Within DFT-HSE06, Ir2Si3 in P63/mmc is found to have a formation enthalpy of -0.65 eV atom⁻¹.
Co4Si3Ge5 in P-43m was studied in DFT (LDA), where its formation enthalpy equals -0.35 eV atom⁻¹.
Within PET-OMAD-S (machine-learned potential), BaSr3In4N4 in I4mm is found to have a formation enthalpy of -0.48 eV atom⁻¹.
Hg2As3P in Pc was studied in DFT-HSE06, where its formation enthalpy equals 0.00 eV atom⁻¹.
Within DFT-HSE06, MgCdTe2 in Pmc21 is found to have a formation enthalpy of -0.81 eV atom⁻¹.
Within DFT-r2SCAN, CrTaAs2 in P-3m1 is found to have a formation enthalpy of -0.45 eV atom⁻¹.
Within PET-OMat-S (machine-learned potential), MgPb2SnTeS3 in Pm is found to have a formation enthalpy of -0.62 eV atom⁻¹.
ScRhGaAl4 in P4/mmm was studied in DFT-HSE06, where its formation enthalpy equals -0.75 eV atom⁻¹.
Within DFT-HSE06, Ba4MgTe5 in R-3m is found to have a formation enthalpy of -1.78 eV atom⁻¹.
AlGa4As5 in R3m was studied in PET-OMat-S (machine-learned potential), where its formation enthalpy equals -0.36 eV atom⁻¹.
CuPt in P4/nmm was studied in DFT-HSE06, where its formation enthalpy equals -0.14 eV atom⁻¹.
Within TPSS, MoTaW4 in Cmmm (remark: doubtful: it includes the strain energy of another functional's geometry) is found to have a formation enthalpy of -0.06 eV atom⁻¹.
CsRbK2MgAs2 in R3m was studied in DFT-PBEsol, where its formation enthalpy equals -0.39 eV atom⁻¹.
LiZnH3 in R-3c was studied in DFT-PBEsol, where its formation enthalpy equals -0.09 eV atom⁻¹.
Ga2PAs in Pmn21 was studied in DFT-PBEsol, where its formation enthalpy equals -0.36 eV atom⁻¹.
Within DFT-PBEsol, PdSnTe in F-43m is found to have a formation enthalpy of -0.36 eV atom⁻¹.
Within DFT-r2SCAN, LiPd2Au9 in P-3m1 is found to have a formation enthalpy of -0.19 eV atom⁻¹.
Within MACE-MPA-0 (machine-learned potential), RbPS3 in Immm is found to have a formation enthalpy of -0.70 eV atom⁻¹.
K3Au3H4F2 in Cm was studied in DFT-PBEsol, where its formation enthalpy equals -0.76 eV atom⁻¹.
Within DFT-r2SCAN, Mg3HgZn4Te8 in P3m1 is found to have a formation enthalpy of -0.68 eV atom⁻¹.
ReMoS4 in Amm2 was studied in r2SCAN+rVV10 (remark: doubtful: it includes the strain energy of another functional's geometry), where its formation enthalpy equals -0.73 eV atom⁻¹.
Within PET-OMAD-S+D3(BJ) (machine-learned potential), Mg2TeSe in P4/mmm (1 + 1 superlattice) is found to have a formation enthalpy of -1.02 eV atom⁻¹.
NbPt2 in Immm was studied in optB88-vdW, where its formation enthalpy equals -0.71 eV atom⁻¹.
SrY2O4 in Cmcm was studied in DFT-r2SCAN, where its formation enthalpy equals -3.61 eV atom⁻¹.